Computed values

Task: estimate the r²SCAN + dilute-defect thermodynamics result for Al3Hf [I4/mmm] (0.2 at.% excess Al, D022 structure) (remark: this method missed its lab check on diffusion in compounds; a lower path may exist).
Answer: effective activation energy at 300 °C of diffusion by the Hf interstitial, formation plus migration (in the basal plane) 5.07 eV